Simulation summary

When a substitutional P impurity at the O site in B4 zinc oxide (charge 0, spin 1/2, about C1 symmetry, nucleus: Zn with 3 O at 1.95 to 1.98 Å and 1 P at 2.29 Å, 2.29 Å from the atom with the most spin) is calculated with hybrid DFT (HSE06) (remark: the isotropic part lacks core polarization), the isotropic ⁶⁷Zn hyperfine coupling a is 9.41 MHz and the axial ⁶⁷Zn hyperfine coupling b (A∥ = a + 2b) is 5.52 MHz.